First-principles data

With transition-state theory on r2SCAN+rVV10 (no better than guessing on published processes), we obtain for the initial uptake of bis(cyclopentadienyl)dihydridomolybdenum with no inhibitor on clean Mo(110) vs. hydroxylated m-ZrO2(-111) with 4.5 bridging OH/nm² (gas-phase precursor at a pressure of 10 Pa) (remark: this method missed its lab check on sticking probabilities; first steps on ideal surfaces, not a film's selectivity; this approach missed its lab check on selectivity; uptake on Mo(110) may be too high) an orders of magnitude by which uptake on Mo(110) is faster than on ZrO2 at 150 °C of 11.1, an orders of magnitude by which uptake on Mo(110) is faster than on ZrO2 at 250 °C of 9.9 and an orders of magnitude by which uptake on Mo(110) is faster than on ZrO2 at 350 °C of 9.1.